Computed values

[r2SCAN] MnPb3Se2Te2 (space group Pm) (remark: not the ground state): density = 7.151 g/cm³, mean distance to the nearest neighbour = 2.863 Å, lattice constant a = 4.638 Å, lattice constant b = 4.461 Å, lattice constant c = 12.23 Å, β of the conventional cell = 91.06 °
[PW91] fluorite-type lead(II) fluoride: calculated smallest direct gap = 4.580 eV; vs experiment: band gap = 5.0 eV (CaF2 type, approximate)